{"formula": "Rh(c-CCHCHCHCH)(CH2CHCHCH2)* → Rh(CH2CHCHCH2)* + c-CCHCHCHCH* on Rh(111)", "xc": "harmonic transition-state theory on RPBE//rev-vdW-DF2", "remark": "an adsorbate's ring lies on the surface, and has nearly left its metal", "log10 kf(200 °C) in s⁻¹": 2.4, "log10 kf(300 °C) in s⁻¹": 4.2, "log10 kf(400 °C) in s⁻¹": 5.5}